Simulation summary

LDA on r2SCAN+rVV10 geometries predicts that Ti substituting for Zn at the 180° domain wall on (21-30) in wurtzite ZnO (IDB* domain wall, kink-to-kink distance 2½ cells, step carried by the kinks already present, charge state q = +2, planar defect density of 1 per 89 Å² of wall) (remark: not checked against measurements) has a clean-wall barrier for an equal wall area of 0.524 eV.
HSE06 on r2SCAN+rVV10 geometries predicts that 180° domain wall on (010) in ferroelectric orthorhombic Pca2_1 HfO2 with Y substituted for Hf at the wall (no sign change of the tetragonal X_2⁻ mode, polar layers in register, net charge -1, defect at fractional position (0, 0, 0) of the nonpolar parent, wall area 53 Å² per defect, wall migration by the shift-inside path (O stays in its cation tetrahedron)) (remark: not checked against measurements) has a clean-wall barrier for an equal wall area of 0.254 eV.